First-principles data

## Li8GeO6 (No. 148), (0001)-plane biaxial strain: +0.8%
DFT-PBE results
average electron effective mass: 0.66 m0

## Ga5InP2As4 (No. 146)
DFT-PBEsol results
average electron effective mass: 0.06 m0

## ZnSnO3 (R32), at 2.5 GPa
DFT-PBEsol results
average electron effective mass: 0.19 m0

## MgZn3S3Se (No. 160), uniaxial strain ε = +1.5% along [1-100]
DFT-PBEsol results
average electron effective mass: 0.16 m0

## Sr2TiSnO6 (I4/m), +2.4% biaxial strain in the (001) plane, other dimensions held
optB88-vdW results
average electron effective mass: 0.49 m0

## Sc2Te2ClI (No. 156)
PBE+D3(BJ) results
average electron effective mass: 0.77 m0

## In2GaAlO6 (No. 146), uniaxial strain ε = -2.4% along [1-100]
DFT-PBE results
average electron effective mass: 0.22 m0

## SrMg2Bi2 (No. 164)
SCAN results
average electron effective mass: 0.05 m0

## Pb2ZrTiO6 (No. 38), uniaxial strain ε = -1% along [010]
DFT (LDA) results
average electron effective mass: 0.31 m0

## γ-P3N5 (Imm2), +2.4% biaxial strain in the (001) plane, other dimensions held
PBEsol+D3(BJ) results
average electron effective mass: 0.74 m0

## Ba2SrTi3O9 (No. 65)
DFT-PBEsol results
average electron effective mass: 0.56 m0

## MgCdSnGeO6 (No. 146), (0001)-plane biaxial strain: +3%
DFT-r2SCAN results
average electron effective mass: 0.24 m0

## MgHfO3 (No. 99)
LDA+U results
average electron effective mass: 0.40 m0

## Mo4S3Se4Te (No. 156)
optB88-vdW results
remark: doubtful: the gap is so narrow that the bands may be inverted
average electron effective mass: 0.62 m0

## ScGaO3 (No. 12), -3% [100] uniaxial strain, lateral dimensions fixed
DFT-PBE results
average electron effective mass: 0.45 m0

## NaLiNb2O6 (No. 146), uniaxial strain ε = -3% along [0001]
DFT-PBE results
remark: doubtful
average electron effective mass: 1.48 m0

## In2AlAs3 (No. 6), uniaxial strain ε = +2.4% along [100]
DFT-r2SCAN results
average electron effective mass: 0.05 m0

## KScTi2O6 (No. 38)
DFT-r2SCAN results
average electron effective mass: 2.18 m0

## MnGa2O4 (Fd-3m)
DFT-PBE results
average electron effective mass: 0.26 m0

## Ba2ZrSnO6 (No. 123)
DFT (LDA) results
average electron effective mass: 0.31 m0

## Sr3AlAs3 (Cmce)
DFT-PBE results
average electron effective mass: 0.54 m0

## AlGe2TaO6 (No. 225), under 7.5 GPa pressure
DFT-PBEsol results
average electron effective mass: 0.27 m0

## dolomite-type MgCdC2O6
DFT-PBE results
average electron effective mass: 0.89 m0

## Hf2ZrTiO8 (No. 3), +1.6% [001] uniaxial strain, lateral dimensions fixed
DFT-PBE results
average electron effective mass: 1.01 m0